Calculated properties

trigonal Co2In3(10-10) surface (P-3m1, trigonal), 11.3 Å film / PBEsol / work function Φ: 4.38 eV
ZrAuCu (I4mm), (100) surface, 6.8 Å film / r²SCAN / work function Φ: 3.78 eV
orthorhombic RhPt2B(1 0 0) surface (Pmmn, orthorhombic), 8.3 Å film / r²SCAN (remark: doubtful: the cells may differ in a second way, such as a distortion that only some of them made, so their differences needn't come from the stated change) / work function Φ: 5.22 eV
tetragonal GdCuGa3(1 0 0) surface (I4mm, tetragonal), 4.1 Å film / PBEsol+SOC / work function Φ: 4.35 eV
Mg2La8In (C2/m), (001) surface, 22.8 Å film / PBEsol / work function Φ: 3.12 eV
tetragonal RhNi3Al4(1 1 0) surface (P4/mmm, tetragonal), 6.1 Å film / r2SCAN+rVV10 (remark: doubtful: the k-mesh, or the interpolation on it, may be too coarse) / work function Φ: 4.90 eV
tetragonal Nb4GaSb2(1 0 1) surface (I4/mcm, tetragonal), 4.5 Å film / PBEsol / work function Φ: 4.41 eV
MgNi2Sb (Fm-3m), (110) surface, 4.3 Å film / r²SCAN / work function Φ: 3.71 eV
Zr3Fe2Au (P4/mmm), (101) surface, 5.9 Å film / HSE06 (remark: doubtful: the cells may be in different spin or electronic states, so their differences needn't come from the stated change) / work function Φ: 3.87 eV
hexagonal HfZrN2(11-20) surface (P6_3/mmc, hexagonal), 4.8 Å film / PBEsol / work function Φ: 3.27 eV
Ti8C3N2 (C2/m), (110) surface, 5.1 Å film / LDA / work function Φ: 3.44 eV
tetragonal Lu2Au2In(1 0 0) surface (P4/mbm, tetragonal), 7.7 Å film / r2SCAN+SOC / work function Φ: 3.78 eV